Simulation summary

sapphire (aluminum(III) oxide), interstitial Ni, charge +1, spin 1/2, about Ci symmetry, nucleus: Ni with 6 O at 2.01 to 2.13 Å and 2 Al at 2.18 Å, part of the defect and with the most spin / hybrid DFT (HSE06) (remark: transition-metal guests' couplings missed their lab check; much of the isotropic part may be the PAW potential's error; the orbital term is left out, and may be large) / isotropic ⁶¹Ni hyperfine interaction: 81.0 MHz